First-principles data

| Formula | Method | Remark | Energy change of the surface reaction, each species adsorbed on its own [eV] |
|---|---|---|---|
| reaction Ir(CH2CHCHCH2)(Cp)* + O* → Ir(CH2CHCHCH2)* + cyclo[CH(O)CHCHCHCH]* on Ir(111) | rev-vdW-DF2 | this method puts whole depositions too far uphill | -2.54 |